First-principles data

formula	symmetry	case	functional	calculated Eg [eV]	measured
Ca3Cd2Se4Te	Cm, monoclinic	-	optB88-vdW	1.09	-
ordered Sn0.75Si0.25O2	R-3, rhombohedral	-	HSE06	3.07	-
gray Se	-	under +1.12% shear between [0001] and [1-100]	QSGW	1.91	unstrained Se (hexagonal (grey, metallic), P3121): band gap = 1.79 eV (300 K)
CoNiCu2	I-4m2, tetragonal	-	LDA	0.00	-